Calculated properties

IrRhCoCu (space group P3m1) was studied in LDA, where its magnetization M equals 0.56 μB per atom.
La8AsP3Sb4 (space group I4/mmm) was studied in MACE-MPA-0 (machine-learned potential), where its incompressibility equals 57 GPa.
trigonal FeNiTe (space group P-3m1) was studied in HSE06+D3(BJ), where its density of states within about 0.2 eV of the Fermi energy equals 0.293 states/eV per atom, its degree of spin polarisation around EF equals -3.50 % and its maximum spin magnetic moment on a single atom equals 3.069 Bohr magnetons.
Within GW (G₀W₀@r²SCAN), monoclinic Mg2Zn4Se5Te (space group Cm) ((100) biaxial strain, ε = +1%) is found to have a calculated smallest direct gap of 2.441 eV.
Within AM05, cubic Ba2MnNbO6 (space group Fm-3m) (FM state) is found to have a V/N of 13.0 Å³ per atom.
rhombohedral In5Ga2PSb6 (space group R3m) was studied in r2SCAN, where its a-axis lattice constant equals 4.488 Å, its unit cell dimension c equals 77.03 Å, its density equals 5.468 g/cc, its average distance from each atom to its closest neighbor equals 2.699 Å, its minimum distance from In to its nearest neighbors equals 2.685 Å and its longest center-to-vertex distance in the In coordination polyhedron equals 2.846 Å.
Within PET-OMAD-S (machine-learned potential), tetragonal Li8Ag (space group I4/mmm) is found to have a lowest zone-centre optic mode frequency (negative when imaginary) of 123.3 1/cm.
monoclinic W3MoN4 (space group Cm) was studied in PET-OMAD-S (machine-learned potential), where its V/N equals 10.0 Å³ per atom.